Computed values

WReB (No. 12) by r2SCAN meta-GGA => shear modulus 156 GPa, Young's modulus 408 GPa
cubic double perovskite Ba2CaOsO6 by r2SCAN meta-GGA => shear modulus 61.3 GPa, Young's modulus 158 GPa
iridium trioxide (No. 167) by r2SCAN meta-GGA => shear modulus 103 GPa, Young's modulus 244 GPa
Au2PbP2 (No. 63) by r2SCAN meta-GGA => shear modulus 31 GPa, Young's modulus 83 GPa
K2Ti6O12S (C2/m) by r²SCAN+rVV10 => shear modulus 24 GPa, Young's modulus 62 GPa
PdCrO2 delafossite by r2SCAN meta-GGA => shear modulus 72 GPa, Young's modulus 191 GPa
MgHfN2 (I41/amd) by r2SCAN meta-GGA => shear modulus 158 GPa, Young's modulus 377 GPa
LiPaN2 (Fm-3m) by r2SCAN meta-GGA => shear modulus 62 GPa, Young's modulus 170 GPa
lithium zinc antimonide (No. 216) by r²SCAN+rVV10 => shear modulus 37 GPa, Young's modulus 90 GPa
InAsF6 (No. 148) by r²SCAN+rVV10 => shear modulus 8 GPa, Young's modulus 23 GPa
Ni2OsIr3 (P4/mmm) by r2SCAN meta-GGA => shear modulus 175 GPa, Young's modulus 441 GPa
ScNiAl (No. 63) by r2SCAN meta-GGA => shear modulus 69 GPa, Young's modulus 174 GPa
Gd4Pt3Tl4 (No. 215) by r2SCAN meta-GGA => shear modulus 19 GPa, Young's modulus 53 GPa
scandium zirconate (No. 146) by r2SCAN meta-GGA => shear modulus 82 GPa, Young's modulus 216 GPa
Zr2V3Os (No. 194) by r2SCAN meta-GGA => shear modulus 62 GPa, Young's modulus 167 GPa
VMoCo2 (No. 225) by r2SCAN meta-GGA => shear modulus 68 GPa, Young's modulus 185 GPa
Cu2ZrIn (Fm-3m) by r2SCAN meta-GGA => shear modulus 56.2 GPa, Young's modulus 147 GPa
Co3CuBe2Si2 (P-4m2) by r2SCAN meta-GGA => shear modulus 102 GPa, Young's modulus 263 GPa
YNiAl4 (No. 63) by r2SCAN meta-GGA => shear modulus 66.9 GPa, Young's modulus 164 GPa
FeAsP (No. 31) by r2SCAN meta-GGA => shear modulus 145 GPa, Young's modulus 337 GPa
FeGeO3(OH) (No. 4) by r²SCAN+U => shear modulus 114 GPa, Young's modulus 283 GPa
IrAuCd2H2 (No. 123) by r2SCAN meta-GGA => shear modulus 27 GPa, Young's modulus 76 GPa
Al3CrO6 (No. 146) by r²SCAN+U => shear modulus 152 GPa, Young's modulus 379 GPa
TlCuBr2 (No. 122) by r²SCAN+rVV10 => shear modulus 10 GPa, Young's modulus 27 GPa
EuY3In4 (No. 139) by r2SCAN meta-GGA => shear modulus 24 GPa, Young's modulus 64 GPa
V2Re (No. 164) by r2SCAN meta-GGA => shear modulus 107 GPa, Young's modulus 283 GPa
NiBeP (No. 216) by r2SCAN meta-GGA => shear modulus 21 GPa, Young's modulus 61 GPa
HfH3 (Pm-3n) by r2SCAN meta-GGA => shear modulus 70 GPa, Young's modulus 184 GPa
BaCuInSeS2 (Cmcm) by r²SCAN+rVV10 => shear modulus 19 GPa, Young's modulus 50 GPa
K3LiTi4O10 (No. 63) by r²SCAN+rVV10 => shear modulus 39.3 GPa, Young's modulus 103 GPa
SrPd2Hg (R-3m) by r2SCAN meta-GGA => shear modulus 31 GPa, Young's modulus 82 GPa
V3Cr2B12 (R-3m) by r2SCAN meta-GGA => shear modulus 232 GPa, Young's modulus 530 GPa